- Ca2MnWO6 (P21/c), neutral O vacancy (next to 1 Ca, 1 Mn and 1 W), 40-atom cell: PBEsol (remark: not the ground state) net spin magnetisation per cell 18 μ_B, largest atomic spin magnetic moment 3.990 μ_B
- (11-20)-oriented trigonal Y3AsS2 surface (P-3m1, No. 164), 3.9 Å film: PBEsol (remark: doubtful) N(E) within ~0.2 eV of E_F 0.676 states/eV per atom
- orthorhombic NiRuSi (Pnma, No. 62): MACE-MPA-0 (machine-learned potential) cell volume per atom 11.9 Å^3/atom
- C15 Co2La: PBEsol+SOC N(E) within ~0.4 eV of E_F 1.386 states/eV per atom, largest atomic spin magnetic moment 0.763 μ_B, highest atom-resolved orbital moment m_L in absolute value 0.066 μ_B
- TiGaF5 (C2/c), neutral Ga-on-Ti antisite, 28-atom cell: DD-PBE0 calculated energy separation between the highest filled and lowest empty states 3.526 eV, net spin magnetisation per cell 1 μ_B, largest atomic spin magnetic moment 0.236 μ_B
- LaRuFeP2 (I-4m2), (100) surface, 5.9 Å film: HISS N(E) within ~0.2 eV of E_F 0.269 states/eV per atom
- trigonal Ga6P5As (P31m, No. 157): PBEsol (remark: without LO-TO splitting) maximum zone-center phonon frequency (no LO-TO splitting) 375 cm^-1
- (11-20)-oriented hexagonal Ru5Mo3 surface (P-6m2, No. 187), 5.5 Å film: HSE06 N(E) within ~0.2 eV of E_F 0.704 states/eV per atom
- (010)-oriented triclinic Sn2BaTe3 surface (P-1, No. 2), 7.0 Å film: LDA CBM depth below vacuum 4.62 eV
- tetragonal ZnMgHg2Se4 (I-4, No. 82): PET-OMat-S (machine-learned potential) cell volume per atom 27.9 Å^3/atom
- monoclinic SnGe2SiSe4S4 (P2, No. 3): PBEsol CBM effective mass 0.47 m_e
- tetragonal Co3Ru3WTi (P-4m2, No. 115), Hf_{Ti} center, 1 in 4: r²SCAN+rVV10+SOC substitution energy E_sub 0.14 eV
- (110)-oriented orthorhombic NbLaO4 surface (Cmc21, No. 36), 7.6 Å film: HSEsol ionization potential 6.75 eV
- (100)-oriented tetragonal CuFrF3 surface (I4/mcm, No. 140), 6.6 Å film: PET-MAD-S 1.6 (machine-learned potential) specific surface energy 0.36 J m-2
- GaAl5P6 (R3), Hg substituting for Al (site 2 of 3), 1 in 20: r²SCAN calculated maximum gap around the Fermi energy 1.969 eV, calculated energy separation between the highest filled and lowest empty states 0.000 eV
- tetragonal AgPd14Sc (P4/mmm, No. 123), V_{Pd}[0] center (site 5 of 5), 32-atom cell: PBEsol N(E) within ~0.4 eV of E_F 1.212 states/eV per atom
- AlPt2, (100)-cut slab, about 11 Å thick, with Au for the outermost Pt: HSE06 N(E) within ~0.2 eV of E_F 0.325 states/eV per atom
- CaSi2O5 (P-1): HISS calculated maximum gap around the Fermi energy 8.066 eV, calculated energy separation between the highest filled and lowest empty states 8.066 eV
- orthorhombic Au2CaSiSe4 (I222, No. 23): r²SCAN ΔE_f -0.75 eV per atom
- PdZr6Se2, (10-10)-cut slab, about 13 Å thick (on the ordered crystal's own axes): MS-B86bl N(E) within ~0.2 eV of E_F 0.926 states/eV per atom
- cubic PbRhZrLi (F-43m, No. 216): PBEsol ΔE_f -0.56 eV per atom
- In3SeF7, Br_{F} center (site 1 of 3) in a sheet, 1 in 21: r²SCAN calculated maximum gap around the Fermi energy 3.732 eV, calculated energy separation between the highest filled and lowest empty states 3.732 eV
- (0001)-oriented trigonal Ga3Fe2 surface (P-3m1, No. 164), 19.5 Å film: HSEsol calculated electronic band gap 0.00 eV
- (001)-oriented cubic PuSb surface (Fm-3m, No. 225), 12.3 Å film: PBEsol+SOC vacuum work function 4.09 eV
- Y3PtPd2Sn3 (P-62m), (10-10) surface, 6.4 Å film: PBEsol N(E) within ~0.2 eV of E_F 0.756 states/eV per atom
- K2PdF3Br (Amm2), (010) surface, 19.8 Å film: r²SCAN+D3(BJ) specific surface energy 0.51 J m-2
- MnZrS3 (P21/m): MACE-MPA-0 (machine-learned potential) cell volume per atom 18.8 Å^3/atom
- tetragonal Bi6CaSr (P4/mmm, No. 123): PBEsol (remark: doubtful) N(E) within ~0.4 eV of E_F 0.526 states/eV per atom
- trigonal TaAlC2 (P3m1, No. 156), Ge_{Al} center, 1 in 9: r²SCAN N(E) within ~0.4 eV of E_F 0.170 states/eV per atom
- rhombohedral PtTe (R-3m, No. 166), Cr_{Pt} center, 1 in 14: HSE06 (remark: doubtful: it includes the strain energy of another functional's geometry) substitution energy E_sub 0.89 eV
- tetragonal AgNiCa2C (P4/mmm, No. 123), C_{Ni}[0] center, 30-atom cell: HSE06 N(E) within ~0.4 eV of E_F 0.307 states/eV per atom
- Ta4Mo3 (R3m), (11-20) surface, 4.5 Å film: r²SCAN specific surface energy 2.81 J m-2